We ran HSE06 on NiCoTi₂Si₂(010) surface in Pmc2₁ (20.7 Å film) and found that its electronic density of states near the Fermi level (within about 0.2 eV) is 0.426 states/eV per atom.